First-principles data

monoclinic Zr3Zn4In2(001) surface in C2/m, no. 12, t_film = 14.7 Å | r²SCAN | work function: 4.2 eV
BaIrIn2 in Cmcm, (110) surface, 12.3 Å film | r²SCAN | work function: 3.9 eV